Computed values

PBEsol predicts that CaPtN (P42/mmc) (+3% biaxial strain in the (110) plane) has a minimum optical phonon frequency ω<sub>min</sub> at the Γ point (imaginary modes negative) of 54.36 1/cm.
PBEsol gives BaIrZn<sub>3</sub> (No. 107) a bulk modulus B<sub>0</sub> of 46 GPa.
HSE06 predicts that SrAuCuSi<sub>2</sub> (No. 119) has a near-Fermi-level density of states (DOS, window half-width ≈ 0.2 eV) of 0.264 states/eV per atom, a Hill shear modulus of 52.52 GPa, a Young's modulus (Voigt–Reuss–Hill average) of 132.0 GPa, an elastic stiffness constant C<sub>11</sub> of 159.9 GPa, an elastic stiffness constant C<sub>12</sub> of 31.16 GPa and an elastic stiffness constant C<sub>13</sub> of 68.76 GPa.
PET-OMat-S (machine-learned potential) predicts that Ba4LiZn (P4/mmm) has an atomic volume of 46 Å^3/atom.
MACE-MPA-0+D3(BJ) (machine-learned potential) gives Be<sub>2</sub>AuGaSe<sub>4</sub> (No. 121) an elastic stiffness constant C<sub>44</sub> of 20.86 GPa, a Poisson's ratio from the Hill-averaged bulk and shear moduli of 0.370, a longitudinal sound velocity v<sub>l</sub> (polycrystalline) of 4.051 km s⁻¹, a polycrystalline transverse sound velocity of 1.838 km s⁻¹ and a Debye temperature from elastic constants of 225.9 K.
LDA gives MgSc<sub>3</sub>O (No. 47) a near-Fermi-level density of states (DOS, window half-width ≈ 0.2 eV) of 0.765 states/eV per atom.
MACE-MPA-0 (machine-learned potential) predicts that Ba<sub>2</sub>BiSbO<sub>2</sub>Te<sub>3</sub> (No. 8) has an atomic volume of 31 Å^3/atom.
r2SCAN gives Ag<sub>2</sub>MgSiO<sub>4</sub> (No. 12) a static k value of 11.
r2SCAN predicts that Hf<sub>2</sub>W<sub>2</sub>N<sub>3</sub> (No. 44) (remark: doubtful) has a resistivity ρ at 300 K of 86 uOhm cm.
PET-OMat-S (machine-learned potential) predicts that Mg5Cu3 (Cmmm) has a Hill shear modulus of 30.39 GPa, a Young's modulus (Voigt–Reuss–Hill average) of 77.21 GPa, a Poisson's ratio from the Hill-averaged bulk and shear moduli of 0.270, a longitudinal sound velocity v<sub>l</sub> (polycrystalline) of 5.029 km s⁻¹, a polycrystalline transverse sound velocity of 2.822 km s⁻¹ and a Debye temperature from elastic constants of 363.8 K.
When unstrained ZnS (2H, P63mc) is measured, the band gap is 3.91 eV (2 K, gap at Gamma). PBEsol+D3(BJ) predicts that wurtzite zinc monosulfide (+0.75% [1-100] uniaxial strain) has a theoretical E<sub>g</sub>^dir of 2.046 eV.
MACE-MPA-0 (machine-learned potential) gives ScCuS<sub>2</sub> (No. 113) a formation energy from the elements of -1.3 eV/atom.
HSE12s predicts that CdZn4SSe4 (R3m) has a theoretical E<sub>g</sub>^dir of 1.982 eV and a reciprocal of the direction-averaged inverse hole effective mass of 0.437 m_e.
r²SCAN+rVV10 gives Ba2Ca4HfO8 (I4/mmm) an atomic volume of 17 Å^3/atom.
HSE06 predicts that In6WO12 (R-3) (+1.5% biaxial strain in the (0001) plane) has a theoretical energy gap of 3.6 eV.
HSE06 gives TaNbTi (Imma) a bulk modulus B<sub>0</sub> of 167 GPa.